DFT results

Within rev-vdW-DF2, adsorbed Sn cluster of size n = 2 on an isolated MoS2 monolayer with a 1/16 fraction of S vacancies in its top S plane (lowest form found, unreacted with the surface) (remark: the same calculation in r2SCAN+rVV10 missed its lab check; each separated part has a vacancy of its own; the flat form isn't level) is found to have an energy per atom to break the cluster up completely into isolated adatoms on the surface of -0.28 eV and a reaction energy for cluster(N) → cluster(N−1) + isolated adatom, all adsorbed of -0.56 eV. Within PBEsol on r²SCAN+rVV10 geometries, (Be + Sb)-doped rutile TiO2 (16-f.u. cell, Ti sites substituted with 1 Be and 2 Sb) (lowest arrangement found, stress-free, space group P1, the ideal rutile cell's axes a ≤ b) (remark: not checked against measurements; the rutile cell is partly reconstructed; the rutile cell can't hold a distortion that may lower it) is found to have an average Born effective charge of Ti along the a axis of 5.68 e, a mean titanium dynamical effective charge along the b axis of 5.70 e, a mean Z*_cc(Ti) of 7.09 e, an average Born effective charge of Sb along the a axis of 5.78 e, a mean antimony dynamical effective charge along the b axis of 5.92 e and a mean Z*_cc(Sb) of 5.31 e. A C atom (in C2H6OSSb; bonded to 2 H, O and C) of the adsorbed product of the step O-Sb(OEt)2* + H2S → O-Sb(OEt)(SH)* + EtOH (earlier: Sb(OEt)3 binds at O-H and loses OEt as EtOH) on SiO2(101) (α-cristobalite, single SiOH: 4.9 nm⁻²) (coverage 0.61 per nm²) was studied in r²SCAN ΔSCF on r²SCAN+rVV10 geometries (remark: not checked against measurements; the product may have lower forms), where its initial-state part of the C 1s shift (relative to C bonded to 2 H, O and C in gaseous Sb(OEt)3) equals 0.72 eV. Within ωB97X-D3(BJ), the transition state for conversion of Ti(CH3O)F3 and CH3OH into Ti(CH3O)2F2 and HF by homogeneous vapor-phase protonolysis (singlet path) is found to have an imaginary frequency ν‡ (absolute value) of 532 cm-1 and a net Hirshfeld charge on the first reactant moiety of -0.09 e. Within r²SCAN+rVV10, initially bare GaAs(110), after adsorbing 8.9 Br per nm² (1.35 nm² cell) (remark: a rebuilt layer, which a real surface needn't reach; from a provisional projection) is found to have a mean ICOHP in the starting surface of the gallium–arsenic back bonds that remain intact, surface Ga subsequently bonded to 1 added Br of -4.97 eV and an average Ga-As back-bond ICOHP after surface modification (unbroken bonds, surface Ga with 1 added Br) of -5.16 eV. Within ωB97M-V//ωB97X-D3(BJ), the bimolecular oxidative-addition reaction between Ir(CH2CHCH2)(CO)2(g) and H2O(g) producing IrH(CH2CHCH2)(OH)(CO)2(g) is found to have an Eckart tunneling correction factor for the highest transition state at 100 °C of 3.6, an Eckart tunneling correction factor for the highest transition state at 200 °C of 2.1, an Eckart tunneling correction factor for the highest transition state at 300 °C of 1.6 and an Eckart tunneling correction factor for the highest transition state at 400 °C of 1.4. Au incorporated on the Ti sublattice (Au_Ti) in Pb2ZrTiO6 (R3m) was studied in r²SCAN with HSE06 band edges (remark: spin-orbit coupling matters here, and is left out; less sure for a partly filled d or f shell; the host's gap is unsure), where its transition level ε(-/3-) measured from the VBM equals 1.58 eV and its transition level ε(-/3-) measured down from the CBM equals 2.30 eV. Within r²SCAN+rVV10//rev-vdW-DF2, Al(iPr-amd)Cl adsorbed on Al/Cu-terminated θ-CuAl2(101) (iPr-amd: N,N'-diisopropylacetamidinate) (remark: the same calculation in rev-vdW-DF2 missed its lab check) is found to have a formation energy relative to Al(s), CH4(g), NH3(g), HCl(g) and H2(g) of 3.73 eV. Within ωB97X-D3(BJ), the gas-phase reaction Ru(C2H5)Cp(CO)2 + Si(OH)3(Si(OH)3) → Ru(Si(OH)3)(C2H5)(CO)2 + Si(OH)3(cyclo[CHCHCHCHCH]) (second reactant: a molecular model of an oxygen vacancy, which is an Si-Si bond; surface modeled: silica) is found to have an entropy change at 298 K and 1 bar from the separated reactants to the singlet activated complex of step 2 of 2 of -238.8 J/(mol K) and a ZPE contribution to ΔH‡ referenced to infinitely separated reactants (singlet channel, step 2 of 2) of 7.1 kJ mol⁻¹. layered hexagonal Al0.75Sc0.25N, held flat, with Si substituted on 6.25% of cation sites and 2.08% of cation sites left vacant for charge compensation (clamped to the wurtzite phase's (0001) plane at +3% biaxial strain, one quasi-random Al32Sc12Si3N48 cell) was studied in r²SCAN+rVV10 (remark: not checked against measurements), where its total energy relative to the wurtzite-structure film equals 120.3 meV per formula unit. the reaction [B(C6H5O2)(OH)2](aq) ⇌ [B(C6H4O2)(OH)2]⁻(aq) + H⁺(aq) (ligand, in any protonation state: catecholate) was studied in r²SCAN-D4/SMD//B3LYP-D4 with 12 explicit outer waters (remark: the same calculation in ωB97M-V/SMD missed its lab check; the method's mean absolute error on like measurements is 2.6 log units), where its pKa (25 °C) equals -0.9. Within PBEsol ΔSCF on r²SCAN+rVV10 geometries, a surface Al atom (bonded to 6 Al, and to Cl of the adsorbate; 0.4 Å above the adsorbate-free surface's top heavy atom) beside reacted Si2Cl6 (split into Cl5Si2 (on Al) and Cl (on Al)) on Al(111) (clean surface) (coverage 0.91 per nm²) (remark: its lab check passed, but had no case like this; other products may be lower) is found to have an Al 2p3/2 binding energy (referenced to the Fermi level, calibrated to one measured line) of 73.04 eV and an Al 2p3/2 core-level shift with respect to the substrate line of 0.40 eV.